GeBiSbTe3Se, isolated sheet by PET-OMAD-S (machine-learned potential) (remark: doubtful: the cell and its end members may not have kept one structure) → mixing energy relative to isostructural GeBiSbTe4 and GeBiSbSe4 sheets -0.073 meV/atom
GeBiSbTe2Se2, sheet by PET-OMAD-S (machine-learned potential) (remark: doubtful: the cell and its end members may not have kept one structure) → mixing energy relative to isostructural GeBiSbTe4 and GeBiSbSe4 sheets 23.69 meV/atom